Simulation summary

Within r2SCAN meta-GGA, hexagonal Co₆WAl in P6̄m2 (remark: doubtful: it includes the strain energy of another functional's geometry) is found to have a ΔE_f of 0.02 eV/atom.

tetragonal CoK₂As₂O₇ in P4̄2₁m was studied in PBE+U, where its ΔE_f equals -1.89 eV/atom.